## Hf3ZrN2 (#38)
PBE results
density of states within about 0.2 eV of the Fermi energy: 0.430 states/eV per atom

## Au2AgIn2 (#156), at 2 GPa
PBE+D3(BJ) results
remark: doubtful
density of states within about 0.2 eV of the Fermi energy: 0.340 states/eV per atom

## B2NAs (#160), on the lattice of B2NP
PBE results
density of states within about 0.2 eV of the Fermi energy: 0.058 states/eV per atom

## FePt2Mn (#47)
PBE results
remark: not the ground state
density of states within about 0.2 eV of the Fermi energy: 0.925 states/eV per atom
mean Fermi velocity ⟨vF⟩: 3.448 10⁵ m/s
electron spin polarization in an energy window around EF: -20.72 %
largest on-site spin moment: 3.476 μ_B